Simulation summary

Y$_3$Rh$_3$In$_2$ (No. 193), tin substituting for indium (SnIn), 1 in 8
functional: r2SCAN+D3(BJ)
electronic DOS in a window of about ±0.4 eV centered on the Fermi energy: 0.609 states/eV per atom

MoNi$_5$ (No. 216)
functional: HISS
electronic DOS in a window of about ±0.4 eV centered on the Fermi energy: 0.580 states/eV per atom

TaNbC$_2$ (No. 160), phosphorus substituting for carbon (PC) (site 3 of 8), 4.17% P
functional: LDA
electronic DOS in a window of about ±0.4 eV centered on the Fermi energy: 0.348 states/eV per atom

Ag$_3$Al (No. 15), gold substituting for silver (AuAg) (next to 8 Ag and 4 Al), 1 in 24
functional: HSE06
electronic DOS in a window of about ±0.4 eV centered on the Fermi energy: 0.245 states/eV per atom

Co2PdNi (P3m1)
functional: OFR2
remark: doubtful: the average over energy may be far from the value at the Fermi level itself, and can even change the other way
electronic DOS in a window of about ±0.4 eV centered on the Fermi energy: 1.063 states/eV per atom

Sn$_3$SbBi$_3$ (No. 2), neutral vacant tin site (VSn) (site 2 of 3), 28-atom cell
functional: PBEsol
electronic DOS in a window of about ±0.4 eV centered on the Fermi energy: 0.552 states/eV per atom

Ti$_3$NbC$_2$N$_2$ (No. 6), tantalum substituting for niobium (TaNb) (next to 4 C and 2 N), 1 in 4
functional: PBEsol
electronic DOS in a window of about ±0.4 eV centered on the Fermi energy: 0.348 states/eV per atom

MoPd$_{12}$Au$_3$ (No. 123), lithium substituting for gold (LiAu) (site 2 of 2), 1 in 6
functional: PBEsol
electronic DOS in a window of about ±0.4 eV centered on the Fermi energy: 1.033 states/eV per atom

BaCo$_2$N$_2$ (No. 140)
functional: PBEsol
electronic DOS in a window of about ±0.4 eV centered on the Fermi energy: 0.287 states/eV per atom

Ta4CrCo7 (P2/m), far pair
functional: HSE06
remark: doubtful: the cells may be in different spin or electronic states, so their differences needn't come from the stated change
electronic DOS in a window of about ±0.4 eV centered on the Fermi energy: 0.664 states/eV per atom

Hf2Ni3CuAl2 (P3m1), neutral Ni interstitial, 32-atom cell
functional: r2SCAN+rVV10
electronic DOS in a window of about ±0.4 eV centered on the Fermi energy: 0.510 states/eV per atom

Al4NAs3 (C2)
functional: HISS
electronic DOS in a window of about ±0.4 eV centered on the Fermi energy: 0.055 states/eV per atom

TiPt3Se8 (P-3m1)
functional: vdW-DF3-opt2
electronic DOS in a window of about ±0.4 eV centered on the Fermi energy: 0.299 states/eV per atom

CoRh2Se2S2 (Imma)
functional: BLYP
electronic DOS in a window of about ±0.4 eV centered on the Fermi energy: 0.658 states/eV per atom

Ba$_2$IrBiN (No. 123), antimony substituting for iridium (SbIr), 1 in 6
functional: HSE06
electronic DOS in a window of about ±0.4 eV centered on the Fermi energy: 0.280 states/eV per atom

Nb$_3$Se$_4$ (No. 176), phosphorus substituting for selenium (PSe) (6-fold site), 1 in 24
functional: HSE06
electronic DOS in a window of about ±0.4 eV centered on the Fermi energy: 0.307 states/eV per atom